Simulation summary

Co6NbTa6(10-11) surface [R-3m, No. 166], thickness t = 8.4 Å by HSEsol => calculated bandgap energy 0.00 eV
ZnMgBe2Ge4N8 [Pm, No. 6] by PBE0 => calculated bandgap energy 3.81 eV
Mn5CuS8 [F-43m, No. 216], V_S^{0} (next to 1 Cu and 3 Mn), 28-atom simulation cell, with respect to the elemental phases by hybrid DFT (HSE06) (remark: doubtful: it includes the strain energy of another functional's geometry) => E_f 0.87 eV
Rb3O4F(100) surface [I4/mmm, No. 139], thickness t = 8.1 Å by DFT-LDA => work function 3.72 eV
In8Te3Se2S3 [Cm, No. 8], V_Se^{0} (site 1 of 2), 48-atom simulation cell, with respect to the elemental phases by DFT (PBEsol) => E_f 0.98 eV
NiCN2 [Cmcm, No. 63], C_Ni^{0}, cell size N_atoms = 32 by B3LYP (remark: doubtful: the run may have ended in a false, metastable or unconverged electronic or spin state) => calculated largest energy gap near the Fermi level 1.897 eV, calculated HOMO-LUMO gap 1.897 eV, total spin moment per cell 0.000 μB
Be4Li3NaSb4 [I4mm, No. 107] by DFT (r2SCAN) => average electron effective mass 0.32 m_e
ScCu2Al [Fm-3m], W substituting for Sc, 1 in 8 by DFT (r2SCAN) => energy of substitution 2.33 eV
Al2Ga2InN5(110) surface [I4mm, No. 107], thickness t = 8.6 Å by r²SCAN+SOC (remark: doubtful: it includes the strain energy of another functional's geometry) => surface energy per unit area 0.79 J/m2
GaB2As2Sb(100) surface [Imm2, No. 44], thickness t = 5.3 Å by DFT (PBEsol) => electronic DOS in a window of about ±0.2 eV centered on the Fermi energy 0.195 states/eV per atom
GeP, As_P in a sheet, 1 of 18 replaced by hybrid DFT (HSE06) => CBM depth below vacuum 4.05 eV
MgZnPb4Sn2Se4S4 [Pm] by AM05 => average electron effective mass 0.25 m_e
TiTaCoRuAl4 [Pmm2] by vdW-DF (remark: doubtful: it includes the strain energy of another functional's geometry) => E_mix (ref. TiTaCo2Al4 and TiTaRu2Al4, both P4mm) 1.464 meV per atom
RbO2 [C2/c], (010) surface, 6.8 Å film by DFT (r2SCAN) => work function 3.61 eV
Al6CuNiPt2 [Cm, No. 8], Zn_Pt (next to 8 Al, 2 Cu and 1 Pt), 1 of 6 replaced by DFT (r2SCAN) => electronic DOS in a window of about ±0.4 eV centered on the Fermi energy 0.195 states/eV per atom
ZnAgRhY3Mg3 [P-6, No. 174] by TM => electronic DOS in a window of about ±0.4 eV centered on the Fermi energy 0.727 states/eV per atom
IrMgP [Pnma, No. 62], Zn_Mg, 1 of 8 replaced by rMS-RPBEl (remark: doubtful: it includes the strain energy of another functional's geometry) => energy of substitution 1.33 eV
Cu3NiCo3(100) surface [I4mm, No. 107], thickness t = 6.2 Å by DFT (r2SCAN) => surface energy per unit area 2.21 J/m2
CuCo(11-20) surface [R-3m, No. 166], thickness t = 5.0 Å by DFT (PBEsol) (remark: doubtful) => near-EF spin polarization -53.51 %
TaTiBa2O6 [Fm-3m, No. 225], W_Ta, 1 of 4 replaced by WC => electronic DOS in a window of about ±0.4 eV centered on the Fermi energy 0.236 states/eV per atom
LaCo4B [P6/mmm], Ba substituting for La (20-fold site), 1 in 6 by hybrid DFT (HSE06) (remark: doubtful: the cells may be in different spin or electronic states, so their differences needn't come from the stated change) => electronic DOS in a window of about ±0.4 eV centered on the Fermi energy 0.407 states/eV per atom, near-EF spin polarization -26.68 %, total spin moment per cell 30.94 μB, largest atomic spin magnetic moment 1.952 μB
AgAl [P4/mmm], (100) surface, 7.1 Å film by vdW-DF (remark: doubtful: it includes the strain energy of another functional's geometry) => surface energy per unit area 0.85 J/m2
La4H11F [Cm, No. 8] by DFT (PBEsol) => calculated bandgap energy 1.03 eV
Sn5BaTe6 [C2/m, No. 12], V_Te^{0} (site 2 of 2), 36-atom simulation cell, with respect to the elemental phases by DFT (r2SCAN) (remark: doubtful) => E_f 1.73 eV